Simulation summary

When SnY3 (Pm-3m) is calculated with r²SCAN, the density ρ is 5.56 g/cm3, the cohesive energy per atom is 4.37 eV/atom and the density of states at the Fermi energy is 0.628 per eV per atom.
As measured, PbI2 (P-3m1) has a cohesive energy of 2.02 eV per atom (heats of formation). As measured, PbI2 (hexagonal (brucite type), P-3m1) has a density of 6.16 g/cm³. When PbI2 (C2/m) is calculated with GGA-PBE, the density ρ is 5.14 g/cm3, the E_hull (compound itself excluded from the hull) is 76 meV/atom and the cohesive energy per atom is 2.45 eV/atom.